Simulation summary

- S at the Σ5 (210)[001] symmetric tilt grain boundary in fcc Au, substituting for Au 0.9 Å from the boundary plane, one solute atom per 0.76 nm²: r²SCAN (remark: this method missed its lab check) E_seg relative to a substitutional site in bulk Au (negative if bound) -0.66 eV